{"compound": "AuTlRb2S2", "space_group": "No. 15", "method": "r2SCAN+rVV10", "cell volume per atom [A^3/atom]": 32.2}
{"compound": "AlThSi", "space_group": "No. 187", "method": "r²SCAN", "cell volume per atom [A^3/atom]": 21.8}
{"compound": "PdBa2O2Cl2", "space_group": "No. 139", "method": "PBE", "cell volume per atom [A^3/atom]": 21.3}
{"compound": "Rh2GdS", "space_group": "No. 99", "method": "r²SCAN", "cell volume per atom [A^3/atom]": 17.9}
{"compound": "Cs2LiPO4", "space_group": "Cmc21", "method": "HSE06", "cell volume per atom [A^3/atom]": 18.1}
{"compound": "NaCa2CmSe4", "space_group": "I4/mmm", "method": "r²SCAN", "cell volume per atom [A^3/atom]": 26.2}
{"compound": "RhLiH3", "space_group": "No. 221", "method": "r²SCAN", "cell volume per atom [A^3/atom]": 7.8}
{"compound": "InLa2Se4Cl", "space_group": "No. 12", "method": "r2SCAN+rVV10", "cell volume per atom [A^3/atom]": 25.9}